Computed values

CsZnInBr2Cl4 [C2] by HSE06 hybrid DFT -> theoretical density 3.341 g/cm3, nearest-neighbor distance averaged over all atoms 2.628 angstrom, lattice parameter a 6.764 angstrom, length of lattice vector b 11.32 angstrom, unit-cell edge length c 8.004 angstrom, conventional-cell β 94.15 °
tetragonal Ca4GaInIr2N2 [I4/mmm, #139] by r2SCAN meta-GGA -> theoretical density 6.487 g/cm3, nearest-neighbor distance averaged over all atoms 2.402 angstrom, lattice parameter a 7.143 angstrom, unit-cell edge length c 7.598 angstrom, average distance between In and its 8 nearest neighbours 3.160 angstrom, average distance between Ga and its 8 nearest neighbours 3.160 angstrom
triclinic Ge2P4RuSn2 [P1, #1] by HSE06 hybrid DFT -> theoretical density 5.637 g/cm3, nearest-neighbor distance averaged over all atoms 2.410 angstrom, lattice parameter a 5.196 angstrom, length of lattice vector b 6.004 angstrom, unit-cell edge length c 6.498 angstrom, average distance between Ge and its 4 nearest neighbours 2.437 angstrom
hexagonal HfMg2Zn6 [P6/mmm, #191] by r2SCAN meta-GGA -> theoretical density 6.965 g/cm3, nearest-neighbor distance averaged over all atoms 2.664 angstrom, lattice parameter a 7.601 angstrom, unit-cell edge length c 2.951 angstrom, average distance from the Hf site to its 14 nearest neighbors 2.936 angstrom
monoclinic CoNb10Rh [C2/m, #12] by r2SCAN meta-GGA -> theoretical density 8.918 g/cm3, nearest-neighbor distance averaged over all atoms 2.749 angstrom, lattice parameter a 9.153 angstrom, length of lattice vector b 6.527 angstrom, unit-cell edge length c 7.173 angstrom, conventional-cell β 108.5 °
WTaMoRu [P4mm] by r2SCAN meta-GGA -> theoretical density 14.83 g/cm3, nearest-neighbor distance averaged over all atoms 2.701 angstrom, lattice parameter a 3.153 angstrom, unit-cell edge length c 6.329 angstrom, average distance from the W site to its 8 nearest neighbors 2.729 angstrom
monoclinic NiRhRu2 [P2/m, #10] by r2SCAN meta-GGA -> theoretical density 11.67 g/cm3, nearest-neighbor distance averaged over all atoms 2.626 angstrom, lattice parameter a 4.534 angstrom, length of lattice vector b 2.650 angstrom, unit-cell edge length c 4.561 angstrom, conventional-cell β 109.2 °
monoclinic As3CuGe2 [Cc, #9] by r2SCAN meta-GGA -> theoretical density 5.462 g/cm3, nearest-neighbor distance averaged over all atoms 2.373 angstrom, lattice parameter a 6.846 angstrom, length of lattice vector b 11.89 angstrom, unit-cell edge length c 6.861 angstrom, conventional-cell β 109.2 °
TaSi [P213] by r2SCAN meta-GGA -> theoretical density 11.00 g/cm3, nearest-neighbor distance averaged over all atoms 2.543 angstrom, lattice parameter a 5.016 angstrom, average distance from the Ta site to its 13 nearest neighbors 2.870 angstrom
tetragonal Al6IrNiRh4 [I4/mmm, #139] by r2SCAN meta-GGA -> theoretical density 8.732 g/cm3, nearest-neighbor distance averaged over all atoms 2.564 angstrom, lattice parameter a 4.211 angstrom, unit-cell edge length c 17.68 angstrom, average distance from the Ir site to its 8 nearest neighbors 2.551 angstrom
TiVGe2Si2 [C2] by r2SCAN meta-GGA -> theoretical density 5.869 g/cm3, nearest-neighbor distance averaged over all atoms 2.535 angstrom, lattice parameter a 4.782 angstrom, length of lattice vector b 8.316 angstrom, unit-cell edge length c 4.890 angstrom, conventional-cell β 119.1 °
CsCl-type InRh [Pm-3m, #221], (110) in-plane biaxial strain of -0.8% by r2SCAN meta-GGA -> theoretical density 11.08 g/cm3, nearest-neighbor distance averaged over all atoms 2.753 angstrom, smallest first-neighbour distance of rhodium 2.753 angstrom, maximum first-shell Rh–neighbour separation r_max 2.782 angstrom, strain component in the direction normal to (110) 0.807 %
NaCl-type tin(II) selenide by DFT (PBEsol) -> theoretical density 6.250 g/cm3, nearest-neighbor distance averaged over all atoms 2.972 angstrom, lattice parameter a 5.945 angstrom, average distance from the Se site to its 6 nearest neighbors 2.972 angstrom [lab value: a = 6.02 Å (halite, 298 K); SnSe (orthorhombic, Pnma): density 6.19 g/cm³]
Ca3Ti2O7 [I4/mmm] by HSE06 hybrid DFT -> theoretical density 3.807 g/cm3, nearest-neighbor distance averaged over all atoms 2.042 angstrom, lattice parameter a 3.836 angstrom, unit-cell edge length c 19.45 angstrom, avg. 1NN shell distance (Ca site) 2.642 angstrom [lab value: Ca3Ti2O7 (Cmc21): density 3.75 g/cm³ (annealed at 1200 C)]
rhombohedral AgBa2Cu2 [R-3m, #166] by r2SCAN meta-GGA -> theoretical density 5.072 g/cm3, nearest-neighbor distance averaged over all atoms 2.801 angstrom, lattice parameter a 4.479 angstrom, unit-cell edge length c 28.81 angstrom, average distance from the Ag site to its 6 nearest neighbors 2.628 angstrom
trigonal HfPt2SSe5 [P3m1, #156] by r²SCAN+D3(BJ) -> theoretical density 8.293 g/cm3, nearest-neighbor distance averaged over all atoms 2.538 angstrom, lattice parameter a 3.695 angstrom, unit-cell edge length c 16.86 angstrom, average distance from the Hf site to its 6 nearest neighbors 2.656 angstrom
RbAuF6 [R-3m] by r2SCAN meta-GGA -> theoretical density 4.998 g/cm3, nearest-neighbor distance averaged over all atoms 2.041 angstrom, lattice parameter a 7.774 angstrom, unit-cell edge length c 7.551 angstrom
monoclinic GeSiTa10 [C2/m, #12] by DFT (PBEsol) -> theoretical density 15.53 g/cm3, nearest-neighbor distance averaged over all atoms 2.772 angstrom, lattice parameter a 8.885 angstrom, length of lattice vector b 6.881 angstrom, unit-cell edge length c 7.038 angstrom, conventional-cell β 108.4 °
tetragonal AlGa3La [I4mm, #107] by r2SCAN meta-GGA -> theoretical density 6.015 g/cm3, nearest-neighbor distance averaged over all atoms 2.706 angstrom, lattice parameter a 4.519 angstrom, unit-cell edge length c 10.14 angstrom, average distance from the La site to its 16 nearest neighbors 3.413 angstrom
ScInGa2N4 [Cm] by HSE06 hybrid DFT -> theoretical density 6.871 g/cm3, nearest-neighbor distance averaged over all atoms 2.120 angstrom, lattice parameter a 10.28 angstrom, length of lattice vector b 3.115 angstrom, unit-cell edge length c 5.442 angstrom, conventional-cell β 99.79 °
rhombohedral cadmium(II) oxide [R3m, #160] by r2SCAN meta-GGA -> theoretical density 6.539 g/cm3, nearest-neighbor distance averaged over all atoms 2.194 angstrom, lattice parameter a 3.608 angstrom, unit-cell edge length c 34.71 angstrom, average distance from the Cd site to its 4 nearest neighbors 2.196 angstrom [lab value: CdO (cubic, Fm-3m): density 8150 kg/m³ (298 K)]
RuAl3 [Cmcm] by r2SCAN meta-GGA -> theoretical density 5.050 g/cm3, nearest-neighbor distance averaged over all atoms 2.541 angstrom, lattice parameter a 3.063 angstrom, length of lattice vector b 9.414 angstrom, unit-cell edge length c 8.304 angstrom, average distance from the Ru site to its 9 nearest neighbors 2.575 angstrom
orthorhombic Al2Bi3Ga [Imm2, #44] by r2SCAN meta-GGA -> theoretical density 6.444 g/cm3, nearest-neighbor distance averaged over all atoms 2.752 angstrom, lattice parameter a 4.511 angstrom, length of lattice vector b 13.50 angstrom, unit-cell edge length c 6.350 angstrom, average distance from the Bi site to its 4 nearest neighbors 2.756 angstrom
orthorhombic AgAuBa2Se2Te4Y2 [Amm2, #38] by r2SCAN meta-GGA -> theoretical density 6.478 g/cm3, nearest-neighbor distance averaged over all atoms 2.856 angstrom, lattice parameter a 11.01 angstrom, length of lattice vector b 4.454 angstrom, unit-cell edge length c 14.90 angstrom, average distance from the Ba site to its 2 nearest neighbors 3.318 angstrom